Calculated properties

According to r²SCAN, vacancy-mediated migration of tantalum in ZrB2 (space group P6/mmm) (substituting for Zr, as a complex with a vacant Zr site) has a Bader atomic charge of tantalum in the transition-state configuration of 1.36 e, a μ(Ta) at the transition state of 0 μB, a relaxation volume at the saddle point of 0.1 Å^3, a shortest Ta-B interatomic distance at the saddle point of 2.19 Å and a shortest Ta-Zr interatomic distance at the saddle point of 2.76 Å.
According to r²SCAN, an O atom (bonded to 1 Ga and 2 Zn at 1.80 to 1.94 Å) in amorphous gallium-zinc oxide (2:1 Ga:Zn) (non-defective cell, melt-quench realization 6) (remark: such values missed their lab check; a learned potential made the glass) has a C_Q(¹⁷O) of 5.83 MHz and an EFG asymmetry parameter η of 0.53.
According to PBEsol, Ge diffusion along the (10-12)[1-210] symmetric tilt grain boundary in hcp Ru (remark: the same calculation in r2SCAN missed its lab check; may depend on the cell's width) has an activation energy for migration of the Ge interstitial or interstitialcy along [10-1-1] of 2.46 eV.
At the r²SCAN level, C on As's site next to interstitial H in zinc-blende AlAs (space group F-43m) (charge 0, C3v symmetry, atom: the defect's H, with 1 C as neighbours) shows a largest eigenvalue of the on-site force-constant matrix (all other atoms held fixed) of 25.0 eV/Å², an on-site IFC (intermediate axis, other atoms fixed) of 1.30 eV/Å², an on-site force constant along the softest direction (all other atoms fixed) of 1.24 eV/Å² and an EZP(H) − EZP(D) in the harmonic approximation of 66 meV.
At the r²SCAN level, Sn on Ga's site at the Ga core of the perfect 60° dislocation in GaAs (space group F-43m) (Burgers vector 1/2⟨110⟩, line along ⟨110⟩, glide plane (111), core structure: glide set, with a 5/7 ring and a single period, one defect per 16.0 Å of line) shows a nearest-neighbor distance of Sn at the dislocation core, charge state -1 of 2.57 Å, a Löwdin atomic charge of Sn at the dislocation core (defect charge state -1) of 0.26 e, a lowest-energy site to core center distance (q = -1) of 0.9 Å and an excess Voronoi volume of its most stable site in the clean dislocation core, for charge state -1 of 16.6 %.
According to HSE06 on r2SCAN geometries, an H atom (neighbours Zn at 1.60 Å (which has 2 O), Zn at 1.70 Å (3 O); nearest O at 2.17 and 2.61 Å) at an O vacancy with one H 2.5 Å away (charge -1; as H on metal; the missing O was bonded to 1 In and 3 Zn; the metals nearest to the vacant site are Zn at 1.5 Å, Zn at 1.7 Å, In at 2.1 Å, Zn at 2.1 Å and Zn at 3.1 Å) in amorphous indium-zinc oxide (1:3 In:Zn) (remark: such values missed their lab check, which had only other elements; a learned potential made the glass; it may ionize in a larger cell; metals trap two of the electrons, and in HSE06 such forms are almost never as stable as charge +1) has a nuclear quadrupole coupling constant C_Q of ²H of 0.066 MHz and an EFG asymmetry parameter η of 0.44.
According to rev-vdW-DF2, the band of the antisymmetric Si-C stretch of CH3 bonded to Si (mixed with the rock of CH3 bonded to Si; skeletal bend at Si bonded to two C, N and O; one mode per cell) at the reacting site after the step O-H* + SiMe3(NEt2) → O-SiMe2(NEt2)* + CH4 on amorphous SiO2 with 4.1 OH per nm² (1.5 nm² cell) (remark: not checked against measurements; one small patch, and a learned potential made the glass; the product may have lower forms) has an absolute IR intensity A per cell (E-field perpendicular to the surface) of 0.2 km/mol.
At the PBEsol ΔSCF on HSE06 geometries level, a Zr atom (bonded to 6 O at 2.08 to 2.45 Å and 1 F at 2.16 Å; bonded to the added F; 1.8 Å into the orthorhombic Hf0.5Zr0.5O2 from the interface) at an O vacancy with added F (charge -1; 0.7 Å into the orthorhombic Hf0.5Zr0.5O2 from the interface) in a stack of (100)-oriented orthorhombic Hf0.5Zr0.5O2 on amorphous SiO2 (remark: atoms' shifts narrowly missed their lab check; one small model of the interface; the alloy is an ordered stand-in) shows a ΔBE Zr 3d vs. the mean reference line in pristine orthorhombic Hf0.5Zr0.5O2 of -1.80 eV, a ground-state part of the Zr 3d core-level binding-energy shift vs. the average line in pristine orthorhombic Hf0.5Zr0.5O2 of -1.08 eV and a final-state part of the Zr 3d CLS vs. the mean line in the interior of defect-free o-Hf0.5Zr0.5O2 of -0.72 eV.
At the r2SCAN on r2SCAN+rVV10 geometries level, a C atom (bonded to O and Mo; C-O 1.13 Å, C-Mo 2.14 Å) of intact adsorbed Mo(CO)6 on adsorbate-free β-Si3N4(0001) (areal coverage of 0.67 per square nanometer) (remark: the surface is metastable, as it has a lower form; at best metastable, as a reacted form is lower) shows a Bader charge on C in the ground state of 1.04 e.
At the r2SCAN with HSE06 band edges level, the point defect Ti_i in Si2CN4 (space group Aea2) (remark: a lower state may be missing; less sure for a partly filled d or f shell; an unsure finite-size correction; the host's gap may be too narrow) shows a (3+/2+) charge transition level above the VBM of 0.61 eV, a (3+/2+) charge transition level below the CBM of 5.16 eV, a (2+/1+) charge transition level above the VBM of 2.04 eV and a (2+/1+) charge transition level below the CBM of 3.73 eV.
At the harmonic transition-state theory on optB88-vdW//rev-vdW-DF2 level, the reaction Ir(cod)(Cp)* → Ir(cyclo[CCH2CH2CHCHCH2CH2CH])(Cp)* + H* on Ir(211) precovered with 7.7 O per nm² (1.82 nm² cell, cod: 1,5-cyclooctadiene) (remark: the same calculation in rev-vdW-DF2 missed its lab check on clean surfaces' barriers; the barrier may be too high, as the path starts above the reactants' lowest state; the barrier may be too low, as DFT didn't follow the whole path; DFT didn't follow the whole path; may be too fast, as any rise to the separated fragments isn't counted) shows a log10 of the forward rate constant in s⁻¹ at 200 °C of -2.5, a log10 of the forward rate constant in s⁻¹ at 300 °C of 0.2 and a log10 of the forward rate constant in s⁻¹ at 400 °C of 2.0.
According to RPBE//r2SCAN+rVV10, the etch step (*Si)2(*SiH)Si• + F2(g) → (*Si)2(*SiH)SiF + F(g) (the dangling bond taking F from F2) on Si(100)-(2×1), with one H on each dimer atom (1.18 nm² cell) (remark: not checked against measurements; other bonds change too) has an energy of reaction for infinitely separated reactants and products of -3.66 eV, a ΔE (separated reactants → adsorbed products) of -7.23 eV and a desorption energy E_des of the volatile product of 3.58 eV.
According to RPBE//r2SCAN+rVV10, the etch step (*Ge)SiHCl2 + HF(g) → *GeH + SiHCl2F(g) (HF breaking the last Si-Ge back bond) on Ge(111), with one H on each top Ge atom (1.25 nm² cell) (remark: r2SCAN+rVV10 missed its lab check on barriers) has an E_act (adsorbed reactants → TS) of 1.54 eV, an E(TS) − E(separated reactants) of 1.52 eV and an Ea,rev (from adsorbed products) of 2.58 eV.
At the r²SCAN level, an O atom (bonded to 2 In, 1 Ga and 1 Zn; 3.82 Å from the defect) at interstitial H (charge -1; as a hydroxyl; nearest metals Zn at 2.6 Å, In at 2.8 Å, Ga at 2.8 Å, In at 2.8 Å and Zn at 2.9 Å) in non-crystalline In–Ga–Zn oxide with [In]:[Ga]:[Zn] = 3:1:2 (remark: such values missed their lab check; a learned potential made the glass; it may ionize in a larger cell; metals trap two of the electrons, and in HSE06 such forms are almost never as stable as charge +1) shows a C_Q(¹⁷O) of 4.45 MHz and an EFG asymmetry parameter η of 0.65.
According to LAK with a full core hole on r2SCAN geometries, an O atom (of a hydroxyl; neighbours Ga at 1.97 Å (which has 4 O), In at 2.16 Å (5 O), Zn at 2.35 Å (5 O); H at 0.994 Å; 0.99 Å from the defect) at interstitial H (charge +1; as a hydroxyl; nearest metals Ga at 2.3 Å, In at 2.5 Å, Ga at 2.8 Å, In at 2.9 Å and Zn at 3.0 Å) in non-crystalline In–Ga–Zn oxide with [In]:[Ga]:[Zn] = 5:1:3 (smeared by 1 eV, energy axis anchored to the peak position measured for ZnO) (remark: such values missed their lab check; a learned potential made the glass; includes a lasting rearrangement of the glass) has an O K-edge onset energy (σ = 0.25 Mb) of 533.86 eV, an intensity-weighted mean energy of the O K-edge absorption (528–548 eV) of 539.38 eV, a location of the 1st of 2 maxima in the O K-edge absorption cross-section of 536.8 eV and a hν at the 2nd of 2 O K-edge absorption maxima of 539.7 eV.
According to HISS, a near-interfacial In DB backed by one O and two As in the Al2O3/InAs(001) heterostructure (In-terminated substrate) (0.7 Å into the InAs from interface 2, the lower cation-terminated (001) face of InAs against Al2O3, total charge 0, reaction: In• + NH3 → In-NH2 + H) (remark: one path at one site in one model; the released atom ends up bonded, not free; a carrier stays in the bands, so the reacting atoms have another charge; not checked against measurements) has a reaction energy (negative = exothermic) of 1.26 eV.
According to r2SCAN+rVV10, the band of the antisymmetric Si-C stretch of CH3 bonded to Si (mixed with the rock of CH3 bonded to Si; 2 modes per cell) at the reacting site after the step SiMe3(NMe2) → SiMe3* + NMe2* on clean hexagonal La2O3(0001) (in-plane cell area of 1.2 nm²) (remark: such values missed their lab check in r2SCAN+rVV10; the product may have lower forms) has an intensity-weighted ⟨ν̃_harm⟩ of 678 cm^-1 and a harmonic vibrational frequency upon H-to-D isotopic substitution of 550 cm^-1.
At the r²SCAN level, the point defect Ta_i in zinc-blende ZnS shows a d_min(Ta–S), q = +5 of 2.26 Å, a d_min(Ta–S), q = +4 of 2.32 Å, a d_min(Ta–S), q = +3 of 2.56 Å, a d_min(Ta–Zn), q = +2 of 2.64 Å, a d_min(Ta–Zn), q = +1 of 2.45 Å and a d_min(Ta–S), q = -1 of 2.42 Å.
At the rev-vdW-DF2//r2SCAN+rVV10 level, the etch reaction MnCl2(s) + HI(g) → MnClI(g) + HCl(g) of MnCl2 bulk (space group R-3m) (remark: only r2SCAN+rVV10 has a lab check's verdict) shows a total reaction energy per atom removed of 1.81 eV.
According to PBEsol ΔSCF on r2SCAN+rVV10 geometries, a surface Zn atom (bonded to 3 O, and to N of the adsorbate; 1.1 Å below the adsorbate-free surface's top heavy atom) beside the adsorbed product of the step O-H* + In(NMe2)3 → O-In(NMe2)2* + HNMe2 on hydroxylated wurtzite ZnO(0001) with a bridging OH density of 5.6 × 10¹⁴ cm⁻² (areal coverage of 0.92 per square nanometer) (remark: its lab check passed, but had no case like this; the slab has an unscreened polarization field; the slab's own field lowers the top's lines by roughly 0.2 eV against the substrate's; its calibration, in a metal, may not carry over; the product may have lower forms; less sure, as electrons probably drifted into a level that the hole pulls down) has a Zn 2p3/2 binding energy (referenced to the vacuum level of the adsorbate-free surface, calibrated to one measured line) of 1024.24 eV.
At the ωB97M-V/C-PCM//B3LYP-D4 level, H3PO4-induced Si–N bond scission at the SiF2-NH unit of the silicon nitride model ring SiF2NH(SiH2NH) in water (associative attack at 1 molar etchant, with 3 more water molecules included explicitly) (remark: this method missed its lab check; no saddle was found, so a constrained structure stands in for it) shows a Gibbs free energy change at 25 °C from the separated reactants to transition state 1 (Si-O bond-forming step) of 35.8 kJ/mol.
At the rev-vdW-DF2 level, Zn(C2H5)2 on Br/Mo(110) at an Br precoverage of 5.3 atoms/nm² (in-plane cell area 1.12 nm²) (remark: this method missed its lab check on clean surfaces; the layer rearranges into a higher form than its reference, and a lower one may exist) shows an adsorption energy, with more negative values meaning stronger binding of -1.15 eV.
According to HSE06, interstitial O near the a-Al2O3/a-In3GaZn2O8 interface (7.3 Å from interface 2 inside amorphous In3GaZn2O8, coordinated by 1 In + 1 O + 1 Zn in the +2 charge state and by 2 In + 2 Zn in the -2 state) (remark: one site in one model; the glass itself may hold the carrier; this method missed its lab check) has a (0/-2) charge transition level above the VBM of amorphous In3GaZn2O8 of 1.74 eV, a (0/-2) charge transition level below the CBM of amorphous In3GaZn2O8 of 0.53 eV, a (0/-2) charge transition level above the VBM of amorphous Al2O3 of 2.20 eV and a (0/-2) charge transition level below the CBM of amorphous Al2O3 of 3.24 eV.
At the r2SCAN+rVV10 level, Hf(OiPr)4 adsorbed on Si0.5Ge0.5(100)-(2×1), with one H on each dimer atom (molecular adsorption, coverage 0.41 nm⁻²) (remark: not checked against measurements; one random arrangement of the alloy; counts from the monomer, though the vapour can be largely dimers; at best metastable, as a reacted form is lower in r2SCAN+rVV10) shows an Ead (negative values indicate attraction to the surface) of -0.79 eV.
At the DD-PBE0 on HSE06 geometries level, the C_N–C_N complex in wurtzite AlN (space group P63mc) (charge +3, spin 1/2, about Cs symmetry, nucleus: Al with 3 N at 1.85 Å and 1 C at 2.24 Å, 3.15 Å from the atom with the most spin, mean of 2 alike) (remark: the isotropic part lacks core polarization) shows an isotropic ²⁷Al HFCC of 7.02 MHz and a b(²⁷Al) = (A∥ − A_iso)/2 of 2.78 MHz.
According to B3LYP-D4/C-PCM, the transition state of the first step in aqueous-phase Si-O cleavage of the SiO2 model compound Si(OH)2F-OSiH3 by F⁻ (6 further explicit waters, etchant at 1 mol/L, associative path; at this point: Si-F forms) has a Si–O distance to the leaving group of 1.630 Å, a magnitude of the unstable-mode frequency of 184 cm^-1, a r(Si–F, forming) of 2.331 Å and an angle between the forming bond and the leaving-group bond of 79 degrees.
According to HSE06 (partly with r2SCAN force constants) + T-matrix and Boltzmann transport, interstitial B in wurtzite GaN (space group P63mc) (charge +1, no free-carrier scattering, 1e20 defects/cm³, averaged over directions) (remark: the same calculation in r2SCAN missed its lab check on dopants that give free carriers; the defect's scattering is probably a little low) has a phonon thermal conductivity at 200 K of 187 W m-1 K-1, a phonon thermal conductivity at 400 K of 97.6 W m-1 K-1 and a phonon thermal conductivity at 600 K of 69.0 W m-1 K-1.
According to HISS, a substitutional nitrogen impurity (N_O) in an amorphous oxide of Ga and Zn in the atomic ratio 1:1 (O site, originally CN = 4 with r(Ga–O) = 1.85, 1.89 Å and r(Zn–O) = 2.12, 2.25 Å) (remark: a learned potential made the glass; not checked against measurements, and a related check on crystals missed; a single hole may be bound too weakly; one site in one model) has a (1+/0) charge transition level below the CBM of 2.36 eV, a (0/1-) charge transition level below the CBM of 1.72 eV, a (1+/0) charge transition level above the VBM of 1.40 eV and a (0/1-) charge transition level above the VBM of 2.03 eV.
According to rev-vdW-DF2, the reaction TiCl4* → TiCl3* + Cl* on Al-terminated γ-TiAl(110) precovered with 6.6 C2H5 per nm² (in-plane cell area 1.37 nm²) (remark: this method missed its lab check on clean surfaces' barriers; the saddle has no imaginary mode on a rigid slab; the surface itself rearranges; the layer rearranges into a higher form than its reference, and a lower one may exist; may include a further rebuilding of the surface) has a transition-state level on the energy profile, with the gas-phase reactant as zero of 1.20 eV.
At the ωB97M-V/SMD//B3LYP-D4 level, the aqueous cleavage of the Si-N bond of SiF3-N(SiH3)2 (a cluster model of silicon nitride) by water (helped by F⁻) (3 further explicit waters, etchant at 1 mol/L, associative path) (remark: this method missed its lab check; another of the molecules may react from a side branch more easily; ωB97M-V's Si-N barriers are far below those from measured etch rates) shows a largest free energy barrier at 25 °C measured from the reactants or any preceding minimum of 63.8 kJ/mol, a log10 of the pseudo-first-order Eyring rate constant per bond in s⁻¹ at 25 °C and 1 mol/L etchant of 1.6 and a log_10 of the per-bond second-order Eyring rate constant (M⁻¹ s⁻¹) at 25 °C in the dilute limit of 7.8.
According to r²SCAN, an O atom (bonded to 3 Ga; 2.75 Å from the defect) at an O vacancy with one H 2.2 Å away (charge -1; as H on metal; the missing O was bonded to 2 Ga and 1 Zn; the metals nearest to the vacant site are Ga at 1.6 Å, Ga at 1.7 Å, Zn at 2.4 Å, Ga at 3.0 Å and Ga at 3.1 Å) in amorphous gallium-zinc oxide (5:1 Ga:Zn) (remark: such values missed their lab check; a learned potential made the glass; metals trap two of the electrons) has a C_Q(¹⁷O) of 6.08 MHz and an EFG asymmetry parameter η of 0.37.
According to r²SCAN, AlN (P63mc) with Se on 2.78% of the N sites (1.3×10²¹ cm⁻³) (periodic array of neutral dopants, at the undoped r2SCAN lattice, site symmetry m, no spin-orbit coupling) (remark: not checked against measurements) has a ΔE on doping, lowest split VBM level (majority spin) of -0.553 eV, a spectral weight of the lowest component of the split valence band maximum in the majority-spin channel of 8 %, a ΔE_VBM (doped − undoped, 2nd-lowest sublevel, maj. spin) of 0.030 eV and a majority-spin spectral weight of the second-lowest level of the split valence band edge of 88 %.